1. Zn2SnO4 (P4122):Ta_Zn 12.5%, 3.1×10²¹ cm⁻³, periodic array of neutral dopants, site beside 6 O, at the undoped r2SCAN lattice, site symmetry 1, no spin-orbit coupling: TASK on r²SCAN geometries (remark: not checked against measurements; its carriers are neither clearly free nor bound) theoretical centre of gravity of the lowest majority-spin impurity band in the gap above the valence-band edge 0.23 eV, theoretical lowest majority-spin in-gap impurity band, lower edge relative to the valence band maximum 0.10 eV, theoretical E_top − E_VBM of the lowest majority-spin in-gap impurity band 0.35 eV, electron occupancy of the lowest spin-up (majority) impurity band in the gap 100 %, share on Ta of the lowest majority-spin impurity band in the gap 1 %, share of the lowest majority-spin impurity band in the gap residing on Ta's neighboring atoms 9 %
2. bixbyite Y2O3, Zr_Y-Ca_Y complex, charge +1, spin 1/2, on the Y site with 6 O at a mean 2.28 Å and the Y site with 6 O at a mean 2.28 Å, about C1 symmetry, nucleus: Zr with 6 O at 2.07 to 2.22 Å, part of the defect, 5.59 Å from the atom with the most spin: r²SCAN on HSE06 geometries C_Q(⁹¹Zr) 26.1 MHz, N↑ − N↓ in the atom's Voronoi cell 0.000 electrons
3. the aqueous cleavage of the Si-Br bond of Si(SiH3)3-Br (a cluster model of silicon after a halogen's etch) by F⁻, 4 further explicit waters, etchant at 1 mol/L, associative path: r²SCAN-D4/SMD//B3LYP-D4 (remark: this method missed its lab check; rough, as its top isn't a saddle) Gibbs free energy barrier at 25 °C (largest rise from the reactants or any preceding minimum) 25.7 kJ/mol, log₁₀(k_TST/s⁻¹) per bond (25 °C, [etchant] = 1 M) 8.3
4. GaN, Mg_Ga-Li_Ga complex, net spin 1 μB at charge 0 and 2 μB at charge -1, in a metastable form at charge 0: HSE06 + one-dimensional multiphonon theory (remark: may be a broken-symmetry spin state; the carrier changes its orbital on the way; from an extrapolated curve; near or past the s-wave limit, so it only shows fast capture; such values missed their lab check badly, and real capture can be far faster) direct non-radiative multiphonon capture cross-section for holes at 300 K, defect initially in charge state -1 5.5e-13 cm², direct non-radiative multiphonon capture cross-section for holes at 150 K, defect initially in charge state -1 1.2e-12 cm², direct non-radiative multiphonon capture cross-section for holes at 450 K, defect initially in charge state -1 3.4e-13 cm², hole capture coefficient C_p at 300 K by direct multiphonon capture, initial charge state -1 5.5e-06 cm³/s, apparent activation energy E_σ for hole capture at charge -1, from the cross-section near 300 K -0.03 eV